DFT results

| crystal | space group | method | surface energy per unit area [J m⁻²] |
|---|---|---|---|
| Al5Pt2Ba (100) surface | Immm | r2SCAN | 1.3 |